Computed values

According to r2SCAN+rVV10 with HSE06 band edges, I41/a AgTcO4(101) on C2/m In2Ge2O7(010) has a valence band offset E_v(AgTcO₄) − E_v(In₂Ge₂O₇) of 0.743 eV and a conduction band offset E_c(AgTcO₄) − E_c(In₂Ge₂O₇) of -0.618 eV. According to r2SCAN+rVV10 with HSE06 band edges, a film of SiO₂ (011̄1) [P3₂21] on La₂SiO₅ (100) [P2₁/c], coincidence cell 3 has a valence band offset E_v(SiO₂) − E_v(La₂SiO₅) of -2.06 eV and a conduction band offset E_c(SiO₂) − E_c(La₂SiO₅) of -0.439 eV. According to r2SCAN+rVV10 with HSE06 band edges, a film of SrF₂ (110) [Fm3̄m] on XeF₂ (110) [I4/mmm], coincidence cell 3 has a valence band offset E_v(SrF₂) − E_v(XeF₂) of -0.619 eV and a conduction band offset E_c(SrF₂) − E_c(XeF₂) of 4.57 eV. At the r2SCAN+rVV10 with HSE06 band edges level, Fm-3m MgO(100) on I4/mcm SrS2(112) shows a valence band offset E_v(MgO) − E_v(SrS₂) of -2.41 eV and a conduction band offset E_c(MgO) − E_c(SrS₂) of 1.91 eV. According to r2SCAN+rVV10 with HSE06 band edges, a film of ZrO₂ (210) [Pca2₁] on NaNO₃ (101̄1) [R3̄c] has a valence band offset E_v(ZrO₂) − E_v(NaNO₃) of 0.752 eV and a conduction band offset E_c(ZrO₂) − E_c(NaNO₃) of 1.12 eV. At the r2SCAN+rVV10 with HSE06 band edges level, Fm-3m NaCl(110) on P3121 BeF2(10-11) shows a valence band offset E_v(NaCl) − E_v(BeF₂) of 4.43 eV and a conduction band offset E_c(NaCl) − E_c(BeF₂) of 0.0522 eV. According to r2SCAN+rVV10 with HSE06 band edges, a film of BiOBr (001) [P4/nmm] on BaTe₃ (001) [P4̄2₁m] has a valence band offset E_v(BiOBr) − E_v(BaTe₃) of -1.51 eV and a conduction band offset E_c(BiOBr) − E_c(BaTe₃) of -0.101 eV. At the r2SCAN+rVV10 with HSE06 band edges level, a film of MgO (100) [Fm3̄m] on NiF₂ (100) [P4₂/mnm] shows a valence band offset E_v(MgO) − E_v(NiF₂) of 2.05 eV and a conduction band offset E_c(MgO) − E_c(NiF₂) of 2.75 eV. At the r2SCAN+rVV10 with HSE06 band edges level, a film of MoS₂ (0001) [P6₃/mmc] on MgO₂H₂ (0001) [P3̄m1] shows a valence band offset E_v(MoS₂) − E_v(MgO₂H₂) of 0.281 eV and a conduction band offset E_c(MoS₂) − E_c(MgO₂H₂) of -4.82 eV. According to r2SCAN+rVV10 with HSE06 band edges, a film of KNbO₃ (010) [Amm2] on CdS (110) [F4̄3m] has a valence band offset E_v(KNbO₃) − E_v(CdS) of -1.37 eV and a conduction band offset E_c(KNbO₃) − E_c(CdS) of -0.188 eV. At the r2SCAN+rVV10 with HSE06 band edges level, a film of MoO₃ (100) [Pnma] on MgCl₂ (0001) [P3̄m1] shows a valence band offset E_v(MoO₃) − E_v(MgCl₂) of -0.685 eV and a conduction band offset E_c(MoO₃) − E_c(MgCl₂) of -4.48 eV. At the r2SCAN+rVV10 with HSE06 band edges level, Pm-3m BaZrO3(100) on P63/mmc LaSeF(10-10) shows a valence band offset E_v(BaZrO₃) − E_v(LaSeF) of -0.803 eV and a conduction band offset E_c(BaZrO₃) − E_c(LaSeF) of 1.43 eV. At the r2SCAN+rVV10 with HSE06 band edges level, a film of TlBr (110) [Pm3̄m] on KSmS₂ (101̄4) [R3̄m] (remark: 4f levels left out) shows a valence band offset E_v(TlBr) − E_v(KSmS₂) of 0.0188 eV and a conduction band offset E_c(TlBr) − E_c(KSmS₂) of -1.22 eV. At the r2SCAN+rVV10 with HSE06 band edges level, a film of InP (110) [F4̄3m] on SrS₂ (112) [I4/mcm] shows a valence band offset E_v(InP) − E_v(SrS₂) of 0.148 eV and a conduction band offset E_c(InP) − E_c(SrS₂) of -0.845 eV. At the r2SCAN+rVV10 with HSE06 band edges level, R3c BaB2O4(11-20) on P4/mmm K2PdCl4(100) shows a valence band offset E_v(BaB₂O₄) − E_v(K₂PdCl₄) of -0.213 eV and a conduction band offset E_c(BaB₂O₄) − E_c(K₂PdCl₄) of 3.46 eV. According to r2SCAN+rVV10 with HSE06 band edges, a film of BaF₂ (110) [Fm3̄m] on InAs (110) [F4̄3m], coincidence cell 3 has a valence band offset E_v(BaF₂) − E_v(InAs) of -5.16 eV and a conduction band offset E_c(BaF₂) − E_c(InAs) of 3.38 eV. At the r2SCAN+rVV10 with HSE06 band edges level, Fm-3m SrO(100) on Pm-3m Sr3BiN(100) shows a valence band offset E_v(SrO) − E_v(Sr₃BiN) of -3.27 eV and a conduction band offset E_c(SrO) − E_c(Sr₃BiN) of 0.784 eV. According to r2SCAN+rVV10 with HSE06 band edges, a film of LaOBr (001) [P4/nmm] on InSe (0001) [P6₃/mmc] has a valence band offset E_v(LaOBr) − E_v(InSe) of -1.97 eV and a conduction band offset E_c(LaOBr) − E_c(InSe) of 1.93 eV. At the r2SCAN+rVV10 with HSE06 band edges level, a film of BaF₂ (111) [Fm3̄m] on Al₄C₃ (0001) [R3̄m] shows a valence band offset E_v(BaF₂) − E_v(Al₄C₃) of -5.64 eV and a conduction band offset E_c(BaF₂) − E_c(Al₄C₃) of 1.06 eV. At the r2SCAN+rVV10 with HSE06 band edges level, a film of ZnS (110) [F4̄3m] on CdCN₂ (112̄0) [R3̄m], coincidence cell 2 shows a valence band offset E_v(ZnS) − E_v(CdCN₂) of -0.108 eV and a conduction band offset E_c(ZnS) − E_c(CdCN₂) of -0.301 eV. According to r2SCAN+rVV10 with HSE06 band edges, R-3m Sr2NBr(10-14) on Cmcm CaPtO3(010) has a valence band offset E_v(Sr₂NBr) − E_v(CaPtO₃) of -0.757 eV and a conduction band offset E_c(Sr₂NBr) − E_c(CaPtO₃) of -0.987 eV. According to r2SCAN+rVV10 with HSE06 band edges, a film of AlN (112̄0) [P6₃mc] on SrMg₂Bi₂ (0001) [P3̄m1], coincidence cell 2 has a valence band offset E_v(AlN) − E_v(SrMg₂Bi₂) of -3.09 eV and a conduction band offset E_c(AlN) − E_c(SrMg₂Bi₂) of 1.99 eV. At the r2SCAN+rVV10 with HSE06 band edges level, a film of CaF₂ (111) [Fm3̄m] on BaSe (100) [Fm3̄m] shows a valence band offset E_v(CaF₂) − E_v(BaSe) of -4.84 eV and a conduction band offset E_c(CaF₂) − E_c(BaSe) of 1.99 eV. At the r2SCAN+rVV10 with HSE06 band edges level, P-31m BaSb2O6(10-12) on I-4 ZnGa2S4(100) shows a valence band offset E_v(BaSb₂O₆) − E_v(ZnGa₂S₄) of -2.40 eV and a conduction band offset E_c(BaSb₂O₆) − E_c(ZnGa₂S₄) of -1.11 eV. According to r2SCAN+rVV10 with HSE06 band edges, a film of Li₂Se (111) [Fm3̄m] on NiBr₂ (0001) [R3̄m] has a valence band offset E_v(Li₂Se) − E_v(NiBr₂) of 1.95 eV and a conduction band offset E_c(Li₂Se) − E_c(NiBr₂) of 2.35 eV. According to r2SCAN+rVV10 with HSE06 band edges, a film of BaZnF₄ (010) [Cmc2₁] on ZnGa₂O₄ (110) [Fd3̄m] has a valence band offset E_v(BaZnF₄) − E_v(ZnGa₂O₄) of -1.63 eV and a conduction band offset E_c(BaZnF₄) − E_c(ZnGa₂O₄) of 1.12 eV. At the r2SCAN+rVV10 with HSE06 band edges level, a film of ZnWO₄ (010) [P2/c] on SnO₂ (100) [P4₂/mnm] shows a valence band offset E_v(ZnWO₄) − E_v(SnO₂) of 0.0917 eV and a conduction band offset E_c(ZnWO₄) − E_c(SnO₂) of 1.59 eV. According to r2SCAN+rVV10 with HSE06 band edges, a film of HfS₃ (001) [P2₁/m] on RbH (110) [Fm3̄m] has a valence band offset E_v(HfS₃) − E_v(RbH) of -1.39 eV and a conduction band offset E_c(HfS₃) − E_c(RbH) of -3.35 eV. At the r2SCAN+rVV10 with HSE06 band edges level, a film of BiCuS₂ (001) [Pnma] on GeSe (100) [Pnma] shows a valence band offset E_v(BiCuS₂) − E_v(GeSe) of -0.712 eV and a conduction band offset E_c(BiCuS₂) − E_c(GeSe) of -0.842 eV. At the r2SCAN+rVV10 with HSE06 band edges level, a film of LaScO₃ (100) [Pnma] on SiGe (110) [F4̄3m] shows a valence band offset E_v(LaScO₃) − E_v(SiGe) of -3.87 eV and a conduction band offset E_c(LaScO₃) − E_c(SiGe) of 0.963 eV. At the r2SCAN+rVV10 with HSE06 band edges level, a film of KZnF₃ (100) [Pm3̄m] on AlP (110) [F4̄3m] shows a valence band offset E_v(KZnF₃) − E_v(AlP) of -2.90 eV and a conduction band offset E_c(KZnF₃) − E_c(AlP) of 1.21 eV. At the r2SCAN+rVV10 with HSE06 band edges level, a film of NaMgF₃ (101) [Pnma] on Lu₂O₃ (100) [Ia3̄] shows a valence band offset E_v(NaMgF₃) − E_v(Lu₂O₃) of -3.88 eV and a conduction band offset E_c(NaMgF₃) − E_c(Lu₂O₃) of 0.0146 eV.